Relaxed structures from a DFT study of interstitial Ag at the Zn core of the 30° Shockley partial in ZnS (F-43m)

They can include metastable forms and reference structures, such as a clean host or a free molecule. Learned potentials proposed many of the starting structures, and made any amorphous part.

The defect in the dipole's cell (AgS288Zn288, charge -3), relaxed in r2SCAN:
577
Lattice="20.4859 -18.6917 0.9476 19.2474 18.6917 -1.1336 0 0 15.2456" pbc="T T T"
Zn 12.664 9.685 -0.45
Zn 25.906 9.765 -0.524
S 25.897 12.079 -0.481
S 21.554 5.84 -0.382
Zn 17.107 6.584 -0.374
Zn 23.742 6.639 -0.441
S 17.1 8.924 -0.392
S 23.712 8.966 -0.443
Zn 19.297 9.717 -0.394
S 12.689 12.027 -0.437
S 19.315 12.051 -0.362
Zn 14.893 12.816 -0.363
Zn 21.514 12.852 -0.395
S 21.557 15.182 -0.326
Zn 17.176 15.942 -0.276
Zn 24.257 -2.7 0.039
Zn 12.993 0.32 -0.039
Zn 17.565 -2.727 0.073
S 15.395 -3.521 0.158
S 13.272 -6.657 0.359
Zn 28.79 -5.978 0.366
Zn 11.038 -2.739 0.387
Zn 8.859 -5.842 0.56
S 8.842 -3.544 0.643
Zn 29.293 0.71 0.6
S 35.458 -3.537 0.669
Zn 31.233 -2.869 0.779
Zn 4.517 -2.704 0.75
S 37.793 -0.408 0.786
Zn 35.601 0.368 0.835
S 29.094 -3.816 0.931
S 4.587 -0.371 0.855
Zn 2.424 0.414 0.925
S 31.388 -0.463 1.016
Zn 9.138 0.302 0.96
S 35.751 2.711 1.007
Zn 4.835 3.517 1.097
Zn 31.454 3.578 1.145
S 9.327 2.665 1.217
S 31.456 5.899 1.2
Zn 7.125 6.584 1.251
S 29.266 2.906 1.378
S 11.566 5.741 1.409
Zn 27.026 6.687 1.352
S 27.009 9.001 1.374
Zn 24.811 12.872 1.435
Zn 11.577 3.363 1.452
Zn 24.919 3.528 1.489
S 18.238 5.826 1.535
S 24.849 5.863 1.459
Zn 13.766 6.541 1.489
Zn 20.431 6.613 1.517
S 13.78 8.892 1.461
S 20.41 8.946 1.508
Zn 15.978 9.689 1.51
Zn 22.605 9.745 1.464
S 16.011 12.03 1.539
S 22.61 12.071 1.502
Zn 18.211 12.826 1.549
S 16.116 2.704 1.587
S 22.739 2.73 1.592
Zn 18.301 3.489 1.601
S 18.277 15.162 1.624
Zn 20.479 15.968 1.591
S 27.356 -0.368 1.742
Zn 22.901 0.396 1.731
S 20.722 -0.391 1.784
Zn 16.309 0.371 1.791
Zn 20.888 -2.722 1.94
S 14.165 -0.421 1.87
S 23.087 -15.941 2.035
S 18.696 -3.503 1.982
S 25.369 -3.477 1.995
Zn 18.696 -15.178 2.076
S 18.771 -12.841 2.139
S 25.375 -12.833 2.117
Zn 20.974 -12.048 2.106
S 20.998 -9.711 2.118
Zn 23.207 -8.928 2.119
S 16.566 -6.618 2.144
S 23.204 -6.591 2.073
Zn 18.756 -5.83 2.077
Zn 25.427 -5.816 2.102
Zn 14.261 -2.737 2.057
Zn 14.409 -12.053 2.225
S 27.63 -9.761 2.188
Zn 16.591 -8.941 2.169
Zn 27.582 -2.692 2.185
S 14.402 -9.734 2.258
Zn 29.876 -9.076 2.331
S 29.913 -6.767 2.32
Zn 12.162 -5.878 2.271
S 12.126 -3.59 2.256
Zn 9.972 -8.943 2.399
S 9.956 -6.635 2.449
Zn 32.099 -5.939 2.456
S 5.582 -3.502 2.643
Zn 34.45 -2.769 2.635
Zn 7.796 -2.697 2.569
S 32.283 -3.607 2.686
S 7.835 -0.39 2.747
Zn 38.885 0.396 2.697
S 1.332 -0.384 2.828
S 34.587 -0.426 2.787
Zn 5.707 0.409 2.765
Zn 32.425 0.405 2.857
Zn 34.7 3.509 2.93
S 5.933 2.745 3.003
S 32.508 2.736 3.046
Zn 8.204 3.429 3.11
Zn 30.341 6.66 3.109
Zn 28.136 3.625 3.246
S 8.225 5.792 3.165
S 28.129 5.936 3.257
Zn 10.463 6.5 3.318
S 10.489 8.846 3.299
Zn 25.901 9.767 3.286
S 25.894 12.08 3.33
S 12.764 2.653 3.399
S 26.001 2.751 3.418
S 14.909 5.793 3.405
S 21.545 5.845 3.424
Zn 17.104 6.583 3.434
Zn 23.733 6.641 3.356
S 17.099 8.922 3.417
S 23.708 8.968 3.364
Zn 12.689 9.647 3.383
Zn 19.296 9.718 3.415
S 12.733 11.984 3.419
S 19.317 12.052 3.449
Zn 21.515 12.855 3.414
Zn 26.158 0.415 3.544
S 19.431 2.722 3.518
Zn 14.95 3.448 3.472
Zn 21.613 3.512 3.478
Zn 14.927 12.79 3.466
S 21.56 15.184 3.488
Zn 17.222 15.938 3.561
S 10.928 -0.552 3.692
S 17.433 -0.402 3.709
S 23.995 -0.387 3.665
Zn 19.599 0.391 3.668
Zn 12.989 0.317 3.769
Zn 21.998 -15.161 3.945
S 22.002 -3.494 3.868
Zn 17.558 -2.728 3.874
Zn 24.206 -2.72 3.861
S 19.789 -15.957 3.977
S 22.072 -12.822 4.008
Zn 24.289 -12.043 4.021
S 24.318 -9.7 4.029
Zn 19.891 -8.937 4.024
S 19.872 -6.606 3.987
S 26.552 -6.581 4.026
Zn 15.443 -5.841 4.05
Zn 22.075 -5.827 3.968
S 15.389 -3.524 3.965
S 15.49 -12.85 4.124
Zn 17.684 -12.057 4.052
S 17.693 -9.726 4.071
Zn 26.543 -8.932 4.078
Zn 28.787 -5.802 4.119
Zn 13.287 -8.968 4.17
S 13.268 -6.66 4.169
S 28.778 -3.44 4.16
Zn 11.036 -2.741 4.198
S 11.079 -9.716 4.293
Zn 8.857 -5.843 4.37
S 35.518 -3.563 4.534
S 8.84 -3.544 4.454
Zn 31.009 -2.788 4.465
Zn 4.52 -2.702 4.562
S 37.825 -0.411 4.615
S 4.591 -0.37 4.668
S 31.219 -0.411 4.724
Zn 2.43 0.418 4.739
Zn 35.65 0.38 4.691
Zn 9.136 0.301 4.77
S 35.768 2.717 4.834
Zn 4.84 3.524 4.908
Zn 31.468 3.58 4.949
S 9.329 2.663 5.03
S 31.441 5.889 5.008
Zn 29.254 0.61 5.059
Zn 7.133 6.602 5.06
S 29.252 2.864 5.155
S 11.577 5.722 5.237
Zn 27.016 6.689 5.162
S 27.005 9.001 5.184
Zn 24.81 12.876 5.245
Zn 11.581 3.348 5.272
Zn 24.881 3.549 5.293
S 18.232 5.826 5.345
S 24.837 5.875 5.263
Zn 13.776 6.527 5.311
Zn 20.422 6.618 5.324
S 13.798 8.874 5.294
S 20.407 8.95 5.318
Zn 15.992 9.677 5.333
Zn 22.599 9.753 5.269
S 22.608 12.078 5.312
S 16.109 2.701 5.397
S 22.714 2.738 5.395
Zn 18.291 3.49 5.408
S 16.03 12.015 5.37
Zn 18.225 12.819 5.37
Zn 20.493 15.967 5.414
S 27.291 -0.37 5.524
Zn 22.87 0.409 5.536
S 18.296 15.154 5.459
S 20.701 -0.391 5.588
Zn 16.299 0.369 5.596
Zn 20.853 -2.721 5.748
S 14.156 -0.424 5.679
S 23.092 -15.936 5.847
S 18.671 -3.508 5.79
S 25.339 -3.468 5.807
Zn 18.715 -15.173 5.896
S 25.384 -12.823 5.928
Zn 20.978 -12.046 5.918
S 20.999 -9.71 5.93
Zn 23.209 -8.928 5.929
S 23.198 -6.589 5.884
Zn 18.746 -5.835 5.887
Zn 25.415 -5.816 5.913
Zn 14.26 -2.74 5.867
Zn 27.558 -2.714 5.927
S 18.775 -12.838 5.953
Zn 14.403 -12.058 6.036
S 27.636 -9.735 5.997
Zn 16.584 -8.947 5.98
S 16.557 -6.624 5.954
S 14.393 -9.741 6.068
Zn 29.86 -8.98 6.105
S 29.878 -6.63 6.059
Zn 12.16 -5.88 6.082
S 12.124 -3.592 6.067
Zn 9.969 -8.942 6.209
Zn 32.099 -5.886 6.249
S 9.954 -6.635 6.259
S 32.146 -3.539 6.361
Zn 34.366 -2.782 6.416
Zn 7.798 -2.696 6.381
S 5.584 -3.499 6.455
Zn 38.904 0.398 6.525
S 1.345 -0.386 6.645
S 7.838 -0.39 6.561
S 34.5 -0.425 6.563
Zn 5.71 0.411 6.578
Zn 32.342 0.406 6.647
Zn 34.689 3.508 6.746
S 5.936 2.749 6.814
S 32.484 2.734 6.849
Zn 8.207 3.436 6.919
Zn 30.341 6.663 6.928
S 8.228 5.801 6.973
Zn 28.119 3.619 7.068
S 28.131 5.923 7.055
Zn 10.458 6.533 7.114
S 10.475 8.888 7.069
Zn 25.898 9.776 7.094
S 25.895 12.087 7.14
S 12.77 2.65 7.219
S 25.976 2.78 7.21
S 14.917 5.787 7.228
S 21.536 5.852 7.231
Zn 23.714 6.666 7.156
S 17.108 8.916 7.241
S 23.702 8.986 7.169
Zn 12.679 9.678 7.183
Zn 19.303 9.713 7.235
S 12.711 12.015 7.207
Zn 21.521 12.851 7.233
S 19.415 2.722 7.325
Zn 14.957 3.443 7.292
Zn 21.589 3.522 7.286
Zn 17.111 6.577 7.255
S 19.324 12.046 7.271
Zn 14.909 12.806 7.268
S 21.568 15.18 7.309
Zn 26.123 0.466 7.371
Zn 17.174 15.936 7.361
S 10.933 -0.55 7.507
S 17.412 -0.407 7.517
S 23.976 -0.378 7.45
Zn 19.569 0.392 7.468
Zn 12.994 0.315 7.589
S 21.96 -3.497 7.67
Zn 17.551 -2.732 7.692
Zn 24.146 -2.715 7.661
S 19.798 -15.956 7.796
Zn 22.006 -15.16 7.761
S 22.074 -12.822 7.821
Zn 24.291 -12.044 7.833
S 24.315 -9.702 7.84
Zn 19.884 -8.943 7.835
S 19.86 -6.612 7.796
S 26.538 -6.582 7.836
Zn 22.061 -5.832 7.779
S 15.383 -3.528 7.778
S 28.784 -3.439 7.783
S 15.479 -12.854 7.936
Zn 17.677 -12.061 7.864
S 17.686 -9.73 7.881
Zn 26.538 -8.933 7.893
Zn 15.44 -5.844 7.863
Zn 28.766 -5.802 7.937
Zn 13.285 -8.97 7.983
S 13.265 -6.662 7.981
Zn 11.039 -2.74 8.011
S 11.076 -9.717 8.103
Zn 8.858 -5.841 8.182
S 8.842 -3.543 8.266
S 35.459 -3.549 8.316
Zn 31.037 -2.805 8.306
Zn 4.525 -2.701 8.378
S 37.789 -0.41 8.408
S 4.596 -0.369 8.482
S 31.18 -0.405 8.517
Zn 35.602 0.369 8.483
Zn 9.141 0.305 8.583
Zn 2.435 0.417 8.558
S 35.755 2.71 8.639
Zn 4.841 3.522 8.721
S 9.33 2.669 8.84
Zn 31.455 3.58 8.776
S 31.436 5.892 8.82
Zn 7.131 6.598 8.87
Zn 29.23 0.607 8.975
S 29.237 2.867 8.962
S 11.57 5.745 9.038
Zn 27.016 6.7 8.964
S 27.007 9.01 8.986
Zn 11.58 3.366 9.08
Zn 24.84 3.609 9.081
S 24.824 5.92 9.056
Zn 13.771 6.542 9.119
Zn 20.433 6.612 9.15
S 13.786 8.891 9.095
S 20.414 8.944 9.138
Zn 15.984 9.689 9.141
Zn 22.606 9.746 9.093
S 22.614 12.072 9.13
Zn 24.813 12.875 9.061
S 16.119 2.699 9.218
S 22.695 2.744 9.191
Zn 18.303 3.484 9.235
S 18.242 5.821 9.166
S 16.014 12.027 9.175
Zn 18.212 12.822 9.179
Zn 20.475 15.966 9.22
S 27.234 -0.363 9.273
Zn 22.811 0.412 9.313
S 18.274 15.158 9.254
S 20.658 -0.399 9.383
Zn 16.31 0.367 9.422
Zn 27.463 -2.738 9.527
S 14.165 -0.424 9.498
S 18.669 -3.512 9.606
S 25.266 -3.484 9.575
Zn 20.853 -2.725 9.576
S 23.094 -15.938 9.663
Zn 18.702 -15.178 9.706
S 25.382 -12.827 9.74
Zn 20.972 -12.053 9.729
S 20.99 -9.717 9.74
Zn 23.198 -8.937 9.74
S 23.177 -6.6 9.693
Zn 18.745 -5.838 9.703
Zn 25.391 -5.827 9.721
Zn 14.263 -2.74 9.684
S 18.768 -12.843 9.763
S 27.632 -9.744 9.805
Zn 16.583 -8.948 9.793
S 29.879 -6.65 9.834
S 16.556 -6.626 9.767
Zn 14.397 -12.058 9.854
S 14.391 -9.74 9.88
Zn 29.858 -8.985 9.899
Zn 12.162 -5.879 9.896
S 12.127 -3.591 9.88
Zn 9.972 -8.94 10.025
Zn 32.085 -5.797 10.036
S 9.956 -6.633 10.071
S 32.064 -3.515 10.217
Zn 34.248 -2.804 10.207
Zn 7.801 -2.695 10.194
S 5.588 -3.5 10.27
Zn 38.879 0.391 10.323
S 1.327 -0.386 10.45
S 7.841 -0.389 10.373
S 34.496 -0.438 10.356
Zn 5.713 0.411 10.392
Zn 32.342 0.396 10.473
S 5.937 2.748 10.627
Zn 34.675 3.514 10.553
S 32.487 2.749 10.653
Zn 8.208 3.437 10.731
S 8.227 5.802 10.784
Zn 30.341 6.662 10.753
Zn 28.118 3.646 10.891
S 28.124 5.956 10.853
Zn 10.455 6.543 10.923
S 10.466 8.899 10.877
Zn 25.905 9.768 10.91
Zn 25.969 0.581 11.037
S 12.769 2.656 11.026
S 25.939 2.875 10.967
S 14.915 5.795 11.034
Zn 23.736 6.645 10.999
S 17.103 8.921 11.048
S 23.711 8.972 10.992
Zn 12.67 9.695 10.986
Zn 19.3 9.715 11.046
S 12.691 12.03 11.001
S 25.898 12.082 10.953
Zn 21.516 12.851 11.043
S 19.438 2.718 11.15
Zn 14.956 3.449 11.103
Zn 21.622 3.507 11.122
S 21.552 5.841 11.053
Zn 17.11 6.583 11.065
S 19.318 12.049 11.078
Zn 14.89 12.816 11.076
S 21.56 15.181 11.113
S 23.883 -0.387 11.21
Zn 17.156 15.939 11.158
S 28.655 -3.551 11.308
S 10.935 -0.549 11.32
S 17.436 -0.404 11.341
Zn 19.603 0.387 11.309
Zn 12.995 0.32 11.399
S 21.981 -3.498 11.489
Zn 17.561 -2.73 11.512
Zn 24.186 -2.708 11.5
S 19.787 -15.961 11.604
Zn 21.995 -15.166 11.571
S 22.065 -12.829 11.631
Zn 24.282 -12.056 11.645
Zn 19.886 -8.941 11.648
S 19.865 -6.61 11.611
S 26.502 -6.622 11.635
Zn 22.068 -5.828 11.6
S 15.391 -3.525 11.594
S 15.483 -12.846 11.747
Zn 17.677 -12.058 11.676
S 17.688 -9.727 11.693
S 24.3 -9.717 11.65
Zn 26.521 -8.96 11.701
Zn 15.445 -5.842 11.677
Zn 28.717 -5.84 11.686
Zn 13.288 -8.967 11.798
S 13.269 -6.659 11.794
Zn 11.04 -2.738 11.823
S 11.081 -9.713 11.916
Zn 8.86 -5.841 11.995
S 8.845 -3.543 12.079
S 35.442 -3.541 12.096
Zn 4.519 -2.703 12.187
S 37.781 -0.409 12.216
S 4.589 -0.37 12.29
S 31.138 -0.254 12.301
Zn 35.587 0.367 12.272
Zn 9.141 0.304 12.395
Zn 2.425 0.414 12.363
S 35.747 2.71 12.445
Zn 4.838 3.519 12.532
Zn 31.395 3.543 12.586
S 31.444 5.88 12.634
Zn 30.296 -2.426 12.736
S 9.33 2.668 12.651
S 29.199 2.892 12.74
Zn 7.13 6.595 12.683
S 11.569 5.744 12.843
Zn 27.029 6.688 12.788
S 27.011 9.004 12.804
S 27.001 -0.208 12.857
Zn 11.579 3.366 12.888
S 24.849 5.874 12.895
Zn 13.768 6.548 12.925
S 13.779 8.897 12.898
S 20.413 8.944 12.947
Zn 15.977 9.693 12.948
Zn 22.607 9.744 12.905
S 22.612 12.071 12.939
Zn 24.813 12.872 12.871
Zn 27.547 -2.513 13.044
S 16.12 2.703 13.026
S 22.74 2.729 13.028
Zn 18.306 3.487 13.044
Zn 24.917 3.538 12.966
S 18.242 5.824 12.974
Zn 20.436 6.61 12.96
S 16.007 12.032 12.978
Zn 18.206 12.826 12.985
Zn 20.47 15.966 13.026
S 18.267 15.162 13.054
S 20.72 -0.392 13.223
Zn 16.313 0.371 13.232
Zn 22.907 0.394 13.178
S 14.168 -0.42 13.308
S 18.69 -3.505 13.423
S 25.38 -3.461 13.387
Zn 20.88 -2.722 13.395
Zn 29.145 0.601 13.447
S 23.09 -15.941 13.472
Zn 18.691 -15.179 13.514
Zn 20.971 -12.049 13.54
S 23.204 -6.588 13.508
Zn 18.753 -5.832 13.516
Zn 25.426 -5.796 13.531
Zn 14.265 -2.737 13.495
S 18.769 -12.842 13.573
S 25.38 -12.83 13.551
S 20.996 -9.712 13.552
S 27.629 -9.746 13.617
Zn 16.586 -8.945 13.605
Zn 23.205 -8.926 13.553
S 16.563 -6.622 13.58
S 29.844 -6.62 13.641
Zn 14.393 -12.061 13.665
S 14.397 -9.74 13.693
Zn 29.849 -8.97 13.708
Zn 12.164 -5.877 13.708
S 12.129 -3.589 13.692
Zn 9.974 -8.941 13.837
Zn 32.064 -5.835 13.837
S 9.958 -6.633 13.883
S 32.119 -3.518 13.967
Zn 34.322 -2.757 14.002
Zn 7.798 -2.696 14.004
S 5.584 -3.502 14.078
Zn 38.876 0.392 14.126
S 7.837 -0.39 14.182
S 34.503 -0.415 14.171
Zn 5.708 0.408 14.2
Zn 32.286 0.352 14.25
S 1.325 -0.386 14.259
S 5.934 2.745 14.438
Zn 34.652 3.497 14.359
S 32.468 2.72 14.473
Zn 8.205 3.433 14.542
Zn 30.347 6.661 14.55
S 8.225 5.796 14.597
Zn 28.188 3.634 14.693
S 28.134 5.954 14.686
Zn 10.454 6.536 14.728
S 10.461 8.89 14.684
Ag 29.061 -1.679 14.801
S 12.767 2.657 14.834
S 14.911 5.797 14.84
S 26.032 2.756 14.854
Zn 14.954 3.451 14.909
Zn 21.627 3.505 14.926
Zn 26.234 0.391 14.972
S 19.441 2.721 14.958
S 10.932 -0.549 15.129
S 17.441 -0.4 15.15
S 24.019 -0.376 15.1
Zn 19.609 0.389 15.114
S 22.035 -3.487 15.301
S 19.785 -15.96 15.41
Zn 21.994 -15.165 15.379
S 22.066 -12.827 15.442
S 19.878 -6.604 15.422
Zn 22.082 -5.82 15.405
Zn 17.675 -12.061 15.485
Zn 24.283 -12.054 15.455
S 17.693 -9.727 15.505
S 24.306 -9.714 15.463
Zn 26.528 -8.956 15.515
Zn 19.891 -8.936 15.459
S 26.533 -6.614 15.457
Zn 15.447 -5.839 15.487
S 15.483 -12.857 15.557
Zn 13.291 -8.965 15.607
S 11.085 -9.712 15.728
